First-principles data

Mg2ZrZn (space group P4mm) by r2SCAN => 4d-projected electron count per Zr site in the occupied bands 3.6, centre of gravity of the occupied Zr 4d states with respect to the Fermi energy -1.33 eV, 3d-projected electron count per Zn site in the occupied bands 10, centre of gravity of the occupied Zn 3d states with respect to the Fermi energy -7.40 eV
Ta2PdGa3 (space group P63/mmc) by r2SCAN => 4p-projected electron count per Ga site in the occupied bands 2.3, centre of gravity of the occupied Ga 4p states with respect to the Fermi energy -4.40 eV
o-MoRuP by r2SCAN => 4d-projected electron count per Mo site in the occupied bands 5.3, centre of gravity of the occupied Mo 4d states with respect to the Fermi energy -2.82 eV, 4d-projected electron count per Ru site in the occupied bands 7.2, centre of gravity of the occupied Ru 4d states with respect to the Fermi energy -3.27 eV, 3p-projected electron count per P site in the occupied bands 3.4, centre of gravity of the occupied P 3p states with respect to the Fermi energy -5.67 eV
CrMn3Pt12 (space group P4/mmm) by r2SCAN => 3d-projected electron count per Cr site in the occupied bands 4.9, centre of gravity of the occupied Cr 3d states with respect to the Fermi energy -2.17 eV, 3d-projected electron count per Mn site in the occupied bands 5.5, centre of gravity of the occupied Mn 3d states with respect to the Fermi energy -2.86 eV, 5d-projected electron count per Pt site in the occupied bands 9.0, centre of gravity of the occupied Pt 5d states with respect to the Fermi energy -3.52 eV
MnCo3Zn2 (space group Cmmm) by r2SCAN => 3d-projected electron count per Mn site in the occupied bands 5.8, centre of gravity of the occupied Mn 3d states with respect to the Fermi energy -2.09 eV, 3d-projected electron count per Co site in the occupied bands 8.0, centre of gravity of the occupied Co 3d states with respect to the Fermi energy -2.04 eV, 3d-projected electron count per Zn site in the occupied bands 9.9, centre of gravity of the occupied Zn 3d states with respect to the Fermi energy -7.36 eV
V4MoCr3 (space group Pmmm) by r2SCAN => 3d-projected electron count per V site in the occupied bands 3.9, centre of gravity of the occupied V 3d states with respect to the Fermi energy -1.61 eV, 4d-projected electron count per Mo site in the occupied bands 5.5, centre of gravity of the occupied Mo 4d states with respect to the Fermi energy -2.24 eV, 3d-projected electron count per Cr site in the occupied bands 5.2, centre of gravity of the occupied Cr 3d states with respect to the Fermi energy -1.63 eV
NaC3H2O3N3·H2O (space group P-1) by r²SCAN+rVV10 => 1s-projected electron count per H site in the occupied bands 0.4, occupied H 1s band center relative to the valence band maximum -6.87 eV
KSbSe2 (space group P-1) by r²SCAN+rVV10 => 3p-projected electron count per K site in the occupied bands 6.0, occupied K 3p band center relative to the valence band maximum -13.20 eV, 5s-projected electron count per Sb site in the occupied bands 1.8, occupied Sb 5s band center relative to the valence band maximum -8.27 eV, 5p-projected electron count per Sb site in the occupied bands 2.6, 4p-projected electron count per Se site in the occupied bands 4.7
La8RuRh2Pt (space group P2/m) by r2SCAN => 5d-projected electron count per La site in the occupied bands 2.0, centre of gravity of the occupied La 5d states with respect to the Fermi energy -1.85 eV, 4f-projected electron count per La site in the occupied bands 0.2, centre of gravity of the occupied La 4f states with respect to the Fermi energy -2.14 eV, 4d-projected electron count per Ru site in the occupied bands 7.4, centre of gravity of the occupied Ru 4d states with respect to the Fermi energy -2.24 eV
Ba3Bi2CdO9 (space group P-3m1) by r2SCAN => 4d-projected electron count per Cd site in the occupied bands 9.9, centre of gravity of the occupied Cd 4d states with respect to the Fermi energy -6.22 eV, 2p-projected electron count per O site in the occupied bands 5.2, centre of gravity of the occupied O 2p states with respect to the Fermi energy -1.69 eV
La3AlSn3 (space group C2/m) by r2SCAN => 5s-projected electron count per Sn site in the occupied bands 1.3, centre of gravity of the occupied Sn 5s states with respect to the Fermi energy -7.40 eV, 5p-projected electron count per Sn site in the occupied bands 2.7, centre of gravity of the occupied Sn 5p states with respect to the Fermi energy -2.24 eV
Ra3CaTa2O9 (space group P-3m1) by r2SCAN => 5d-projected electron count per Ta site in the occupied bands 2.4, occupied Ta 5d band center relative to the valence band maximum -3.05 eV, 2p-projected electron count per O site in the occupied bands 5.1, occupied O 2p band center relative to the valence band maximum -1.68 eV
olivine manganese(III) phosphate by r²SCAN+U => 3d-projected electron count per Mn site in the occupied bands 4.9, occupied Mn 3d band center relative to the valence band maximum -3.44 eV, 3p-projected electron count per P site in the occupied bands 1.0, occupied P 3p band center relative to the valence band maximum -5.69 eV, 2p-projected electron count per O site in the occupied bands 5.0, occupied O 2p band center relative to the valence band maximum -3.47 eV
CmTeF (space group P4/nmm) by r2SCAN => number of electrons in occupied 6d states per curium atom 1.6, ε_6d − E_VBM (Cm, occupied states) -4.00 eV, number of electrons in occupied 5f states per curium atom 7.1, ε_5f − E_VBM (Cm, occupied states) -3.58 eV, 5s-projected electron count per Te site in the occupied bands 1.7, occupied Te 5s band center relative to the valence band maximum -10.59 eV
LuCoSi (space group Pnma) by r2SCAN => 3p-projected electron count per Si site in the occupied bands 3.1, centre of gravity of the occupied Si 3p states with respect to the Fermi energy -3.17 eV
Ba3Au2In7 (space group R-3m) by r2SCAN => 5p-projected electron count per In site in the occupied bands 2.4, centre of gravity of the occupied In 5p states with respect to the Fermi energy -2.59 eV
V6RuRh5 (space group P2/m) by r2SCAN => 3d-projected electron count per V site in the occupied bands 3.8, centre of gravity of the occupied V 3d states with respect to the Fermi energy -2.09 eV, 4d-projected electron count per Ru site in the occupied bands 7.3, centre of gravity of the occupied Ru 4d states with respect to the Fermi energy -2.98 eV, 4d-projected electron count per Rh site in the occupied bands 8.2, centre of gravity of the occupied Rh 4d states with respect to the Fermi energy -3.27 eV
Pt2Te4Cl (space group R-3m) by r²SCAN+rVV10 => 5d-projected electron count per Pt site in the occupied bands 8.9, centre of gravity of the occupied Pt 5d states with respect to the Fermi energy -3.93 eV, 5s-projected electron count per Te site in the occupied bands 1.9, centre of gravity of the occupied Te 5s states with respect to the Fermi energy -11.53 eV, 5p-projected electron count per Te site in the occupied bands 4.0, centre of gravity of the occupied Te 5p states with respect to the Fermi energy -3.49 eV
Li2AgSn2 (space group I41/amd) by r2SCAN => 4d-projected electron count per Ag site in the occupied bands 9.8, centre of gravity of the occupied Ag 4d states with respect to the Fermi energy -5.16 eV, 5s-projected electron count per Sn site in the occupied bands 1.5, centre of gravity of the occupied Sn 5s states with respect to the Fermi energy -7.22 eV, 5p-projected electron count per Sn site in the occupied bands 3.2, centre of gravity of the occupied Sn 5p states with respect to the Fermi energy -2.38 eV
Sr3Pt2Sn4 (space group C2/m) by r2SCAN => 5d-projected electron count per Pt site in the occupied bands 9.2, centre of gravity of the occupied Pt 5d states with respect to the Fermi energy -3.27 eV, 5s-projected electron count per Sn site in the occupied bands 1.6, centre of gravity of the occupied Sn 5s states with respect to the Fermi energy -7.41 eV, 5p-projected electron count per Sn site in the occupied bands 3.2, centre of gravity of the occupied Sn 5p states with respect to the Fermi energy -2.51 eV
NaLuPd6O8 (space group Pm-3) by r2SCAN => 5d-projected electron count per Lu site in the occupied bands 1.2, centre of gravity of the occupied Lu 5d states with respect to the Fermi energy -5.03 eV, 4f-projected electron count per Lu site in the occupied bands 14, centre of gravity of the occupied Lu 4f states with respect to the Fermi energy -4.20 eV, 4d-projected electron count per Pd site in the occupied bands 8.6, centre of gravity of the occupied Pd 4d states with respect to the Fermi energy -3.12 eV
ThPd6Hg (space group P4/mmm) by r2SCAN => 6d-projected electron count per Th site in the occupied bands 2.7, centre of gravity of the occupied Th 6d states with respect to the Fermi energy -3.09 eV, 5f-projected electron count per Th site in the occupied bands 0.7, centre of gravity of the occupied Th 5f states with respect to the Fermi energy -2.45 eV, 4d-projected electron count per Pd site in the occupied bands 9.3, centre of gravity of the occupied Pd 4d states with respect to the Fermi energy -2.46 eV
Ba2ZnO3 (space group C2/c) by r2SCAN => 5p-projected electron count per Ba site in the occupied bands 5.9, occupied Ba 5p band center relative to the valence band maximum -11.10 eV, 3d-projected electron count per Zn site in the occupied bands 9.9, occupied Zn 3d band center relative to the valence band maximum -4.76 eV, 2p-projected electron count per O site in the occupied bands 5.4, occupied O 2p band center relative to the valence band maximum -1.47 eV
ZnV3O8 (space group Cm) by r²SCAN+U => 3d-projected electron count per Zn site in the occupied bands 9.9, occupied Zn 3d band center relative to the valence band maximum -5.06 eV, 3d-projected electron count per V site in the occupied bands 2.9, occupied V 3d band center relative to the valence band maximum -4.50 eV, 2p-projected electron count per O site in the occupied bands 4.9, occupied O 2p band center relative to the valence band maximum -3.88 eV